Computed values

With r2SCAN on HSE06 geometries, we obtain for a defect pair of O in an interstitial position and a single vacancy in diamond cubic silicon (space group Fd-3m) (charge +1, spin 1/2, about C2v symmetry, nucleus: Si with 4 Si at 2.36 Å, 5.74 Å from the atom with the most spin, mean of 4 alike) (remark: the isotropic part lacks core polarization) an isotropic ²⁹Si hyperfine coupling a of -13.0 MHz and an axial ²⁹Si hyperfine coupling b (A∥ = a + 2b) of -1.67 MHz.